Simulation summary

formula; symmetry; case; method; ZT_max (n-type, T = 900 K, κph scaled from 300 K)
Ag2AlBO4; I-4; -; derived from AMSET without the carriers' screening of phonons (r2SCAN's bands fitted to HSE06's, with spin-orbit coupling), and from the phonons' Boltzmann equation (r2SCAN); 0.23
Li6LaAs3; R-3m; temperature: 900, bands: hse06, carriers: electrons, doping: 19; derived from AMSET without the carriers' screening of phonons (r2SCAN's bands fitted to HSE06's, with spin-orbit coupling), and from the phonons' Boltzmann equation (r2SCAN); 1.01
SbS2; C2/m; -; derived from AMSET without the carriers' screening of phonons (r2SCAN's bands fitted to HSE06's, with spin-orbit coupling), and from the phonons' Boltzmann equation (r2SCAN+rVV10); 0.71
Y2Bi4O8Te; P4/mmm; temperature: 300; derived from AMSET without the carriers' screening of phonons (r2SCAN's bands fitted to HSE06's, with spin-orbit coupling), and from the phonons' Boltzmann equation (r2SCAN); 0.19